First-principles data

P2S7 (P21/c) was studied in r2SCAN+rVV10 and r2SCAN, where its polaron effective mass m*p (electron) equals 1.8 m₀, its hole–LO-phonon Fröhlich coupling αh equals 0.951, its hole polaron binding energy equals 39 meV and its polaron-renormalized hole effective mass equals 2.0 m₀. trigonal TaMn2Sr3O9 (P-3m1) was studied in r2SCAN+U shifted to the HSE06 gap, where its linear absorption coefficient (direct transitions, 589 nm) equals 27 per μm. Within r2SCAN with HSE06 band edges, a chlorine-on-oxygen substitution in tetragonal WSc2O6 (P42/mnm) (Wyckoff 4f, x = 0.29, y = 0.29, z = 0, most favourable chemical potentials for this defect) (remark: further charges may be stable) is found to have an E_form (EF at midgap) of 1.01 eV. Within r2SCAN, orthorhombic PtBa4Si3 (Pmm2) is found to have an electric field gradient (EFG) Vzz at platinum nuclei of -29.1 ×10²¹ V/m² and a ηQ(Pt) of 0.36.